DFT (PBEsol) predicts that Al6Pt5Lu3 (Immm, orthorhombic) (compare: mixture) has a volume calculated with the PBEsol functional of 16.93 Å³/atom and an E_form at the PBEsol level of -1.102 eV atom⁻¹.

r2SCAN+U predicts that Co3LiO5 (P-1, triclinic) has a ΔH_f of -1.35 eV atom⁻¹.

HSE06 hybrid DFT gives GaCsTe2 (C2/c, monoclinic) a calculated min. direct gap of 2.38 eV.

r2SCAN meta-GGA gives VCaLiO4 (P1, triclinic) a cell volume per atom of 12.3 Å³/atom.

r2SCAN meta-GGA gives Ag2RbF5 (Cmmm, orthorhombic) a largest atomic magnetic moment of 0.39 Bohr magnetons, a magnetization of 0.00 T and a min(E_non-FM) − E_FM of -48 meV per magnetic atom.

r2SCAN+rVV10 gives Ta3Hf2C3F (P-3m1, trigonal) a ΔH_f of -1.26 eV atom⁻¹.

r2SCAN+rVV10 predicts that Ir2CaO4 (P2/m, monoclinic) has a mass per unit volume of 9.39 g/cm^3 and a cohesion energy of 5.50 eV atom⁻¹.

r2SCAN meta-GGA gives RhNiF6 (R-3, rhombohedral) a mass per unit volume of 4.87 g/cm^3, an energy above the convex hull of competing phases of -55 meV per atom and a cohesion energy of 3.86 eV atom⁻¹.